Computed values

1. Pb3CdS4 (space group Imm2), (100) surface, 8.1 Å film: HSE06 average nearest-neighbor distance ⟨dNN⟩ 2.583 Å, slab thickness between the outermost nuclei 9.180 Å, min. internuclear distance 2.446 Å
2. Ta8Pt (space group I4/mmm): PBEsol lowest zone-centre optic mode frequency (negative when imaginary) 94.72 cm⁻¹
3. Mg₂SiGePAs₃ (space group P1, No. 1): PBEsol enthalpy of mixing ΔH_mix from the C2 end members Mg₂Si₂PAs₃ and Mg₂Ge₂PAs₃ -0.488 meV/atom
4. zinc-blende MgS: HSE06 theoretical energy gap 4.54 eV